Simulation summary

crystal; space group; case; functional; calculated energy gap [eV]
Ca3NSb; Pm-3m; 1.5 GPa; WC; 0.30